Simulation summary

Si at the Mo Σ3 (111) symmetric tilt GB with [1-10] tilt axis (bcc), site of lowest segregation energy, one solute atom per 0.69 nm²
functional: r²SCAN
d_min(Si-Mo) at the Si solute: 2.43 Å
atoms-in-molecules (AIM) charge of the Si solute atom: -0.66 e
V_Voronoi of the Si solute: 14.7 Å^3